Simulation summary

- La2Pt6Al in R-3m: r2SCAN meta-GGA mass per unit volume 14.32 g/cc, decomposition energy ΔE$_{d}$ (compound minus competing phases) 70 meV per atom, atomization energy per atom 6.12 eV per atom, DOS(E$_{F}$) 0.63 per eV per atom
- Pd$_{8}$Al in I4/mmm, No. 139: r2SCAN meta-GGA calculated band gap 0.00 eV